Within DFT-r2SCAN, a Ga atom (bonded to 4 O; 3.14 Å from the defect) at interstitial H (charge -1; as a hydroxyl; nearest metals Zn at 2.6 Å, Zn at 2.6 Å, In at 2.7 Å, Ga at 2.8 Å and Ga at 3.1 Å) in amorphous InGaZnO4 of low density (4.75 g/cm³) (remark: not checked against measurements; a learned potential made the glass; metals trap two of the electrons, and in HSE06 such forms are almost never as stable as charge +1; without the cell's charged background, about 0.2 eV higher per unit of positive charge; with the core hole its sign may differ) is found to have an initial-state Ga 1s binding energy relative to the average for gallium in the defect-free film of -0.11 eV and an initial-state ΔBE(Ga 1s) vs. the same atom without the defect of -0.01 eV.